Simulation summary

| crystal | symmetry | case | theory | remark | result |
|---|---|---|---|---|---|
| Al-doped m-Hf$_{0.5}$Zr$_{0.5}$O$_2$ (P21/c), 6.25 cat% Al, with 1.56% compensating O vacancies | - | film constrained in plane to the (111) net of the polar phase, biaxially strained by -1%, own lowest-energy orientation, alloy modeled by one Hf$_{15}$Zr$_{15}$Al$_2$O$_{63}$ SQS | r²SCAN+rVV10 | the monoclinic phase is strongly distorted | calculated density 7.722 g/cm3; effective infrared-active mode frequency 271 cm-1 |
| Ba-doped polar orthorhombic Hf$_{0.25}$Zr$_{0.75}$O$_2$ (Pca2₁) with Ba on 6.25% of cation sites and charge-compensating vacancies on 3.12% of O sites | - | relaxed lattice parameters and positions (zero stress), one Zr$_{23}$Hf$_7$Ba$_2$O$_{62}$ SQS, no configurational averaging | r²SCAN+rVV10 | - | calculated density 6.969 g/cm3; effective infrared-active mode frequency 294 cm-1 |
| monoclinic (P21/c) ZrO2 with Y on 6.25% of the cation sites, compensating vacancies on 1.56% of the O sites and uncompensated vacancies on 1.56% of the O sites | - | stress-free, one quasi-random Zr30Y2O62 cell | r²SCAN+rVV10 | - | calculated density 5.718 g/cm3; effective infrared-active mode frequency 348 cm-1 |
| solid Ru(C4H6)(CO)3 (C4H6 has SMILES C=CC=C) | - | molecular crystal, space group Pnma, 4 formula units per primitive cell, hypothetical packing copied from the Fe analogue | rev-vdW-DF2 | - | crystal density 1.978 g/cm3; min(a, b, c) 6.377 Å; second-smallest lattice parameter, median(a, b, c) 11.009 Å; largest unit cell dimension 11.443 Å |
| monoclinic Hf$_{0.5}$Zr$_{0.5}$O$_2$ (P21/c) alloyed with Ce at 3.12% of the metal sites | - | relaxed lattice parameters and positions (zero stress), one Zr$_{16}$Hf$_{15}$CeO$_{64}$ SQS, no configurational averaging | r²SCAN+rVV10 | - | calculated density 7.884 g/cm3; effective infrared-active mode frequency 344 cm-1 |
| tetragonal (P42/nmc) phase of Hf$_{0.5}$Zr$_{0.5}$O$_2$ with cation-site Ta on 6.25% of cation sites and anion-site N on 3.12% of anion sites | - | relaxed lattice parameters and positions (zero stress), one Hf$_{15}$Zr$_{15}$Ta$_2$O$_{62}$N$_2$ SQS, no configurational averaging | r²SCAN+rVV10 | - | calculated density 8.432 g/cm3 |
| Gd-doped m-Hf$_{0.5}$Zr$_{0.5}$O$_2$ (P21/c), 12.5 cat% Gd, with 3.12% compensating O vacancies | - | relaxed lattice parameters and positions (zero stress), one Hf$_{14}$Zr$_{14}$Gd$_4$O$_{62}$ SQS, no configurational averaging | r²SCAN+rVV10 | - | calculated density 7.894 g/cm3; effective infrared-active mode frequency 334 cm-1 |
| Mg-doped m-HfO$_2$ (P21/c), 9.38 cat% Mg, with 4.69% compensating O vacancies | - | relaxed lattice parameters and positions (zero stress), one Hf$_{29}$Mg$_3$O$_{61}$ SQS, no configurational averaging | r²SCAN+rVV10 | - | calculated density 9.488 g/cm3; effective infrared-active mode frequency 345 cm-1 |
| wurtzite-structure GaN containing 16.7 at.% magnesium and 16.7 at.% silicon relative to total cations | - | (0001) film, +2% epitaxial strain, one Ga$_{32}$Mg$_8$Si$_8$N$_{48}$ SQS supercell | r²SCAN+rVV10 | - | calculated density 5.027 g/cm3; effective polar optical phonon frequency in the plane normal to c 526 cm-1; effective frequency of polar phonons polarized along c 523 cm-1 |
| wurtzite Al0.67Sc0.33N with B on 8.33% of the cation sites | - | (0001) film at -2% biaxial strain, one quasi-random Al28Sc16B4N48 cell | r²SCAN+rVV10 | - | calculated density 3.433 g/cm3; effective polar optical phonon frequency in the plane normal to c 615 cm-1; effective frequency of polar phonons polarized along c 465 cm-1 |
| lanthanum and gallium co-doped monoclinic ZrO$_2$ (P21/c) on 3.12% and 3.12% of cation sites respectively, with 1.56% of O sites vacant for charge compensation | - | relaxed lattice parameters and positions (zero stress), one Zr$_{30}$LaGaO$_{63}$ SQS, no configurational averaging | r²SCAN+rVV10 | - | calculated density 5.826 g/cm3; effective infrared-active mode frequency 337 cm-1 |
| monoclinic HfO$_2$ (P21/c) alloyed with Sc and Nb at 12.5% and 12.5% of the metal sites, respectively | - | relaxed lattice parameters and positions (zero stress), one Hf$_{24}$Sc$_4$Nb$_4$O$_{64}$ SQS, no configurational averaging | r²SCAN+rVV10 | - | calculated density 8.988 g/cm3; effective infrared-active mode frequency 343 cm-1 |
| monoclinic HfO$_2$ (P21/c) alloyed with La and Nb at 6.25% and 6.25% of the metal sites, respectively | - | film constrained in plane to the (001) net of the polar phase, biaxially strained by 0%, own lowest-energy orientation, alloy modeled by one Hf$_{28}$La$_2$Nb$_2$O$_{64}$ SQS | r²SCAN+rVV10 | - | calculated density 9.718 g/cm3; effective infrared-active mode frequency 330 cm-1 |
| charge-compensated Nd-doped tetragonal ZrO$_2$ (P42/nmc) with Nd on 12.5% of cation sites and vacancies on 3.12% of O sites | - | relaxed lattice parameters and positions (zero stress), one Zr$_{28}$Nd$_4$O$_{62}$ SQS, no configurational averaging | r²SCAN+rVV10 | - | calculated density 6.223 g/cm3; effective infrared-active mode frequency 243 cm-1 |
| solid Ga(C3H9As)I3 (C3H9As has SMILES C[As](C)C) | - | molecular crystal, space group P-1 | rev-vdW-DF2 | - | crystal density 3.223 g/cm3; wavenumber of the softest optical mode at Γ 26 cm-1 |
| Hf$_{0.5}$Zr$_{0.5}$O$_2$ in the tetragonal P42/nmc phase with 6.25% calcium and 6.25% tungsten substitution on the cation sublattice | - | relaxed lattice parameters and positions (zero stress), one Hf$_{14}$Zr$_{14}$Ca$_2$W$_2$O$_{64}$ SQS, no configurational averaging | r²SCAN+rVV10 | the tetragonal cell is distorted, and is tetragonal only on average | calculated density 8.055 g/cm3; effective infrared-active mode frequency 223 cm-1 |
| NiSi2 | Fm-3m | randomly placed Ge atoms on Si sites, 5.8 per 100 lattice sites, or 9% of the Si sites | PBEsol | - | theoretical density 5.12 g/cm3; ΔV/V$_0$ vs. the defect-free crystal with equal site count (uncertainty ≥ 0.5 percentage points) 1.4 % |
| Tm-doped m-ZrO$_2$ (P21/c), 18.8 cat% Tm, with 4.69% compensating O vacancies | - | relaxed lattice parameters and positions (zero stress), one Zr$_{26}$Tm$_6$O$_{61}$ SQS, no configurational averaging | r²SCAN+rVV10 | the monoclinic phase is strongly distorted | calculated density 6.362 g/cm3; effective infrared-active mode frequency 322 cm-1 |
| Hf$_{0.5}$Zr$_{0.5}$O$_2$ (Pca2₁) doped with Te at 12.5% of the cation sublattice | - | relaxed lattice parameters and positions (zero stress), one Hf$_{14}$Zr$_{14}$Te$_4$O$_{64}$ SQS, no configurational averaging | r²SCAN+rVV10 | - | calculated density 8.071 g/cm3; effective infrared-active mode frequency 282 cm-1 |
| Sm-doped m-HfO$_2$ (P21/c), 12.5 cat% Sm, with 3.12% compensating O vacancies | - | relaxed lattice parameters and positions (zero stress), one Hf$_{28}$Sm$_4$O$_{62}$ SQS, no configurational averaging | r²SCAN+rVV10 | - | calculated density 9.700 g/cm3; effective infrared-active mode frequency 330 cm-1 |
| charge-compensated Gd-doped tetragonal HfO$_2$ (P42/nmc) with Gd on 12.5% of cation sites and vacancies on 3.12% of O sites | - | film constrained in plane to the (001) net of the polar phase, biaxially strained by -2%, own lowest-energy orientation, alloy modeled by one Hf$_{28}$Gd$_4$O$_{62}$ SQS | r²SCAN+rVV10 | the tetragonal cell is distorted, and is tetragonal only on average | calculated density 10.378 g/cm3; effective infrared-active mode frequency 253 cm-1 |
| Co-doped m-HfO$_2$ (P21/c), 3.12 cat% Co, with 1.56% compensating O vacancies | - | relaxed lattice parameters and positions (zero stress), one Hf$_{31}$CoO$_{63}$ SQS, no configurational averaging | r²SCAN+rVV10 | - | calculated density 10.011 g/cm3; effective infrared-active mode frequency 346 cm-1 |
| w-ZnO:Mg with Mg at 50% of cation sites, located in every other (0001) cation plane | - | Zn$_{24}$Mg$_{24}$O$_{48}$ supercell, zero stress | r²SCAN+rVV10 | - | calculated density 4.312 g/cm3; effective polar optical phonon frequency in the plane normal to c 454 cm-1; effective frequency of polar phonons polarized along c 430 cm-1 |
| W-doped t-Hf$_{0.5}$Zr$_{0.5}$O$_2$ (P42/nmc) with 6.25% of cation sites substituted and 3.12% of cation sites vacant for charge compensation | - | relaxed lattice parameters and positions (zero stress), one Zr$_{15}$Hf$_{14}$W$_2$O$_{64}$ SQS, no configurational averaging | r²SCAN+rVV10 | the tetragonal cell is distorted, and is tetragonal only on average | calculated density 8.130 g/cm3; effective infrared-active mode frequency 230 cm-1 |
| ZrO$_2$ (Pca2₁) doped with Ce at 6.25% of the cation sublattice | - | (001) film, +3% epitaxial strain, one Zr$_{30}$Ce$_2$O$_{64}$ SQS supercell | r²SCAN+rVV10 | - | calculated density 5.846 g/cm3; effective infrared-active mode frequency 267 cm-1 |
| tetragonal (P42/nmc) Hf0.5Zr0.5O2 with Ti on 6.25% of the cation sites | - | clamped to the polar phase's (001) plane at 0% biaxial strain, in its own lowest orientation, one quasi-random Hf15Zr15Ti2O64 cell | r²SCAN+rVV10 | the tetragonal cell is distorted, and is tetragonal only on average | calculated density 8.049 g/cm3; effective infrared-active mode frequency 193 cm-1 |
| wurtzite GaN alloyed with Sc at 33.3% of the cation sites | - | (0001) film, 0% epitaxial strain, one Ga$_{32}$Sc$_{16}$N$_{48}$ SQS supercell | r²SCAN+rVV10 | - | calculated density 5.124 g/cm3; effective polar optical phonon frequency in the plane normal to c 540 cm-1; effective frequency of polar phonons polarized along c 468 cm-1 |
| wurtzite-structure AlN containing 12.5 at.% magnesium and 4.17 at.% molybdenum relative to total cations | - | relaxed lattice parameters and positions (zero stress), one Al$_{40}$Mg$_6$Mo$_2$N$_{48}$ SQS, no configurational averaging | r²SCAN+rVV10 | - | calculated density 3.356 g/cm3; effective polar optical phonon frequency in the plane normal to c 626 cm-1; effective frequency of polar phonons polarized along c 549 cm-1 |
| monoclinic (P21/c) HfO2 with Y on 6.25% of the cation sites and Ta on 6.25% of the cation sites | - | clamped to the polar phase's (001) plane at 0% biaxial strain, in its own lowest orientation, one quasi-random Hf28Y2Ta2O64 cell | r²SCAN+rVV10 | - | calculated density 9.959 g/cm3; effective infrared-active mode frequency 342 cm-1 |
| Ca-doped polar orthorhombic ZrO$_2$ (Pca2₁) with Ca on 3.12% of cation sites and charge-compensating vacancies on 1.56% of O sites | - | (001) film, +2% epitaxial strain, one Zr$_{31}$CaO$_{63}$ SQS supercell | r²SCAN+rVV10 | - | calculated density 5.742 g/cm3; effective infrared-active mode frequency 281 cm-1 |
| solid Al2(C3H7S)6 (C3H7S has SMILES CC(C)[S-]) | - | molecular crystal, space group P-1, 1 formula unit per primitive cell, an ordered model of a disordered crystal | rev-vdW-DF2 | - | crystal density 1.207 g/cm3 |
| HfSi | Pnma | randomly placed Si atoms on Hf sites, 6.2 per 100 lattice sites, or 12% of the Hf sites | PBEsol | many defects may have changed form on relaxing; not fully relaxed | theoretical density 9.35 g/cm3; ΔV/V$_0$ vs. the defect-free crystal with equal site count (uncertainty ≥ 0.5 percentage points) 0.0 % |